Calculated properties

## CoCu3(010) surface (#12), 3.7 Å thick
HISS results
computed Eg: 0.00 eV

## ZnMoF6 (#12), nanosheet, 1 ML
HSE06+SOC results
ionisation energy: 7.81 eV

## Ag3Cu3Pt (#63)
r2SCAN results
formation energy per atom: -0.03 eV atom⁻¹

## Cs3MnO3 (P1), Ba substituting for Cs (5-fold site), 1 in 12
optPBE-vdW results
net spin magnetization integrated over the cell: 1 μB
maximum atom-resolved spin moment: 3.308 μB

## Sr2ZnGa3Al4 (#115), substitutional Au impurity at the Ga site (AuGa) (4-fold site), substituted fraction x = 1/12
r2SCAN results
density of electronic states g(E) within roughly 0.4 eV on either side of the Fermi level: 0.246 states/eV per atom

## Cu2ZnSnSe4 (I-42m), V substituting for Cu, 1 in 8
r2SCAN results
energy of substitution: 0.30 eV

## Pt5Ni4 (#12)
HISS results
density of electronic states g(E) within roughly 0.2 eV on either side of the Fermi level: 0.302 states/eV per atom
DOS spin polarization near EF: -30.15 %
maximum atom-resolved spin moment: 1.476 μB

## TiSTe (#166), nanosheet, 1 ML
optB88-vdW results
remark: doubtful
work function Φ: 4.80 eV